Compound, Case, Theory, Result
gas-phase abstraction Ti(CH3CH(CH3)O)4 + H → Ti(CH3CH(CH2)O)(CH3CH(CH3)O)3 + H2, -, ωB97X-D3(BJ), "Δ‡S at 298 K and 1 bar (doublet PES, referenced to separated reactants) -95.9 J/(mol K); ZPE contribution to ΔH‡ relative to the separated reactants on the doublet surface -6.2 kJ mol⁻¹"
gas-phase protolysis Pt(acac)2 + (CH3)3CNH2 → Pt((CH3)3CNH)(acac) + Hacac, "Hacac: acetylacetone (enol), acac: acetylacetonate", ωB97X-D3(BJ), "entropy of activation at 298 K and 1 bar (singlet pathway, from separated reactants) -178.6 J/(mol K); zero-point energy correction to the activation enthalpy from separated reactants (singlet pathway) 0.3 kJ mol⁻¹"
vapor-phase conversion of Pt(CH₂CHCH₂)₂ and N₂O to PtO(CH₂CHCH₂)₂ and N₂ via oxygen transfer, -, ωB97X-D3(BJ), "entropy of activation at 298 K and 1 bar (singlet pathway, from separated reactants) -114.2 J/(mol K); zero-point energy correction to the activation enthalpy from separated reactants (singlet pathway) -7.7 kJ mol⁻¹"